Computed values

Calculations on the ligand transfer F* + SiCl4 → Cl* + SiFCl3, which hands Cl to a top Mg atom (originally bonded to 5 F) on (110) surface of MgF2 (lateral cell area of 1.58 nm²) with RPBE//r2SCAN+rVV10 (remark: not checked against measurements; the ligand ends on another atom) yield a reaction energy (from the most strongly bound state found to the separated products) of 0.01 eV.
Calculations on the reaction O-Al(NMe2)2* + H2O → O-Al(NMe2)(OH)* + HNMe2 (co-reactant's ligand exchange; following O-H* + Al(NMe2)3 → O-Al(NMe2)2* + HNMe2; the grafted Al is bonded to one O and one OH of the surface) on α-cristobalite SiO2(101) slab with 4.9 single Si–OH groups per square nanometer of surface (periodic cell with a 1.63 nm² cross section) with RPBE//r2SCAN+rVV10 (remark: not checked against measurements) yield a reaction energy (from the separated reactants to the separated products, at the best site found) of -0.85 eV and a reaction energy (from the separated reactants to the adsorbed products, before desorption) of -1.61 eV.
With HISS, we obtain for Va_Si in zircon (ZrSiO4) (M_tot = 0 μ_B at q = -2, M_tot = 1 μ_B at q = -3, metastable state at q = -3) (remark: one charge is never the lowest (negative U); such barriers missed their lab check, and real ones can be far lower) a classical capture barrier from the configuration-coordinate curves (electron capture at charge -2) of 0.00 eV and a Marcus capture barrier (electron capture at charge -2) of 0.00 eV.
Calculations on ferroelectric t-PbTiO3(001) (P4mm) between (001)-oriented platinum plates with no voltage across them (17 cation planes, PbO-terminated, fcc Pt strained to the film, abrupt single-domain model, Ba in place of all the outermost cations at the top interface, polarized toward the top interface) with PBEsol on r2SCAN+rVV10 geometries (remark: not checked against measurements; carriers spilled into the film in r2SCAN+rVV10, so barriers and fields reflect a pinned band edge, not the interface) yield a shift of the top interface's electron barrier from the stoichiometric interface's of -0.86 eV.
With PBE0-D3(BJ)/SMD//B3LYP-D4, we obtain for Si–H bond cleavage in the silicon cluster model SiH(SiH3)F-H by OH⁻ in aqueous solution (explicit solvation by 3 further H2O, 1 mol dm⁻³ etchant, by an associative mechanism) (remark: this method missed its lab check) a Gibbs energy of the first intermediate relative to the separated reactants (adduct, 25 °C) of -14.4 kJ/mol, a Gibbs energy of the second intermediate relative to the separated reactants (with the bond broken and a new group on the center, 25 °C) of 15.5 kJ/mol and a Gibbs energy of the product complex relative to the separated reactants (25 °C) of -86.5 kJ/mol.
With LAK ΔSCF on r2SCAN geometries, we obtain for an O atom (bonded to 1 Si at 1.61 Å and 1 Ti at 1.89 Å with an angle of 116°; 4.2 Å from the defect's centre; 1.9 Å into the amorphous SiO2 from the electrode's outer plane) at La on Si's site (2.9 Å into the amorphous SiO2 from the electrode's outer plane) in a stack of a-SiO2 between two TiN(001) contacts (1.7 extra O/nm²) (remark: atoms' shifts narrowly missed their lab check; one small model of the interface; atoms move off their sites; the oxide's binding energies are probably too high) a core-level O 1s binding energy (from the Fermi level, calibrated to one measured line) of 530.23 eV.
Calculations on wurtzite AlN with As on 2.08% of the anion sites (stress-free, Al48N47As cell, single domain) with r2SCAN meta-GGA (remark: not checked against measurements) yield an elastic constant C11 of 394 GPa, an elastic constant C12 of 135 GPa, an elastic constant C13 of 103 GPa, an elastic constant C33 of 372 GPa and an elastic constant C44 of 119 GPa.
Calculations on the etch reaction AgCl(s) + HI(g) → AgI(g) + HCl(g) of bulk solid AgCl (space group Fm-3m) with RPBE//r2SCAN+rVV10 (remark: only r2SCAN+rVV10 has a lab check's verdict) yield an overall reaction energy per atom removed of 0.45 eV.